PW91 gives a substitutional Sb impurity at the Te site in a sheet of MoSTe (dopant: Sb, 25%) (remark: doubtful) a WF of 5.6 eV.